Computed values

solid La(C5HMe4)3 (C5HMe4 has SMILES Cc1c(C)c(C)[cH-]c1C) (molecular crystal, space group R-3, 2 formula units per primitive cell, hypothetical packing copied from the Ce analogue) was studied in rev-vdW-DF2 (remark: this method missed its lab check on differences between like compounds; melting and decomposition are ignored; this method overstates metal-organics' vapor pressures, on average over tenfold; this functional's sublimation energies depend on the pseudopotentials), where its log10 of the vapor pressure in Pa (25 °C) equals -8.8, its log10 of the vapor pressure in Pa (200 °C) equals 0.8, its log10 of the vapor pressure in Pa (250 °C) equals 2.3, its log10 of the vapor pressure in Pa (300 °C) equals 3.6 and its sublimation temperature at a vapor pressure of 1 Torr equals 516 K.
Within r2SCAN-D4//rev-vdW-DF2, solid Mg(C2H12B2N)2(thf) (C2H12B2N has SMILES [BH3-][N+]([BH3-])(C)C) (molecular crystal, Cc symmetry, 2 formula units per primitive cell) (remark: the same calculation in rev-vdW-DF2 missed its lab check on differences between like compounds; melting and decomposition are ignored; this method overstates metal-organics' vapor pressures, on average over tenfold) is found to have a log10 of the vapor pressure in Pa (25 °C) of -0.6, a log10 of the vapor pressure in Pa (100 °C) of 2.9, a log10 of the vapor pressure in Pa (150 °C) of 4.5, a log10 of the vapor pressure in Pa (200 °C) of 5.8 and a sublimation temperature at a vapor pressure of 1 Torr of 353 K.
Within PBE0-D4//rev-vdW-DF2, solid Mg(C9H15BN)2 (C9H15BN has SMILES CC1=CB(N(C)C)C=C(C)[CH-]1) (molecular solid crystallizing in P21/c, primitive cell containing 2 formula units) (remark: the same calculation in rev-vdW-DF2 missed its lab check on differences between like compounds; melting and decomposition are ignored; this method overstates metal-organics' vapor pressures, on average over tenfold; a very soft mode may overstate the entropy and pressure) is found to have a log10 of the vapor pressure in Pa (25 °C) of 0.2, a log10 of the vapor pressure in Pa (100 °C) of 3.8, a log10 of the vapor pressure in Pa (150 °C) of 5.5, a log10 of the vapor pressure in Pa (200 °C) of 6.8 and a sublimation temperature at a vapor pressure of 1 Torr of 334 K.
Within r2SCAN-D4//rev-vdW-DF2, solid Ga2(C5H4N)2(Me)4 (C5H4N has SMILES [c-]1ccccn1) (molecular crystal, space group C2/c, 4 formula units per primitive cell, an ordered model of a disordered crystal) (remark: the same calculation in rev-vdW-DF2 missed its lab check on differences between like compounds; melting and decomposition are ignored; this method overstates metal-organics' vapor pressures, on average over tenfold) is found to have a log10 of the vapor pressure in Pa (25 °C) of -3.3, a log10 of the vapor pressure in Pa (100 °C) of 0.7, a log10 of the vapor pressure in Pa (150 °C) of 2.6, a log10 of the vapor pressure in Pa (200 °C) of 4.0 and a sublimation temperature at a vapor pressure of 1 Torr of 410 K.